Q: What does r2SCAN+U+rVV10 give for CsFeCl4 (Pnma)?
A: The band gap pressure coefficient is -69.5 meV/GPa, the calculated V(dE_g/dV) is 0.87 eV, the calculated dE_g^dir/d ln V is 0.87 eV, the volume dependence of the magnetic moment, ∂ln m/∂ln V is 0.03 and the bulk modulus −V(∂P/∂V) is 12.5 GPa.

Q: What does r2SCAN+rVV10 give for SrP4 (P21/c)?
A: The band gap pressure coefficient is -61.6 meV/GPa, the calculated V(dE_g/dV) is 2.90 eV, the calculated dE_g^dir/d ln V is 1.92 eV and the bulk modulus −V(∂P/∂V) is 47.2 GPa.